DFT results

crystal, symmetry, system, method, remark, result
scheelite-type calcium selenate, -, -, AM05, doubtful, hole effective mass (harmonic mean over directions) 5.504 m₀
triclinic Mg2As2O7 (magnesium pyroarsenate), P-1, -, r2SCAN meta-GGA, -, hole effective mass (harmonic mean over directions) 3.987 m₀
tetragonal V5CrRu4, P4/mmm, -, MACE-MPA-0 (machine-learned potential), -, volume per atom 13.4 A^3/atom
rhombohedral MnB2GeO6, R-3, ferromagnetic (0001) planes stacked antiferromagnetically, r2SCAN meta-GGA, -, volume per atom 9.2 A^3/atom
La2Ir3CuGa4, P-4m2, -1% biaxial strain in the (110) plane, HSE06 hybrid DFT, -, electronic DOS in a window of about ±0.2 eV centered on the Fermi energy 0.589 states/eV per atom; avg. in-plane stress (+ = tension) -0.343 GPa
orthorhombic Hf3Pt5, Pbam, -, HSE06 hybrid DFT, without LO-TO splitting, highest-frequency Γ mode without LO–TO splitting 178 cm⁻¹
CdGa4P4S, R3m, -, PET-OMAD-S (machine-learned potential), -, bulk elastic modulus 74 GPa
Nb2CSe2, R-3m, started as C2/m, DFT-LDA, doubtful: it includes the strain energy of another functional's geometry, ΔE relative to P-3m1 4.67 meV/atom
hexagonal Zr2FeIn3, P6_3/mmc, lattice parameters set to Zr2FeAl3 values, MACE-MPA-0 (machine-learned potential), -, elastic constant C44 112.2 GPa; Voigt-Reuss-Hill Poisson ratio ν_VRH 0.325; longitudinal sound velocity v_l (polycrystalline) 6.270 km/s; polycrystalline transverse sound velocity 3.193 km/s; Debye temperature from elastic constants 418.1 K
trigonal ordered Sc0.5Ga0.5N, P3m1, under 6 GPa, GW (G₀W₀@PBE), -, "calculated direct gap E_g,dir 3.353 eV"
orthorhombic Nb2MoO8, Cmm2, uniaxially strained by -1.2% along [010], MGGAC, -, calculated band gap E_g 1.89 eV
Cs2AgSnBr5Cl, I4mm, -, HSE06 hybrid DFT, -, electronic DOS in a window of about ±0.2 eV centered on the Fermi energy 0.135 states/eV per atom; shear modulus (VRH average) 9.58 GPa; VRH-averaged elastic modulus E 25.30 GPa; elastic constant C11 35.45 GPa; elastic constant C12 19.29 GPa; elastic constant C13 16.35 GPa
tetragonal LuGaSn2, P4/nmm, -, HISS, -, bulk elastic modulus 66 GPa
NiRhCu3, Imm2, -, SevenNet-l3i5 (machine-learned potential), without LO-TO splitting, highest-frequency Γ mode without LO–TO splitting 239 cm⁻¹
trigonal Zn8S5Se2Te, P3m1, -, LAK, -, hole effective mass (harmonic mean over directions) 0.337 m₀; median optical transition energy 6.549 eV
tetragonal TaRhAu, I4mm, -1.2% (001) biaxial strain, PET-OMat-S (machine-learned potential), -, energy relative to the unstrained structure 5.248 meV/atom; avg. in-plane stress (+ = tension) -4.199 GPa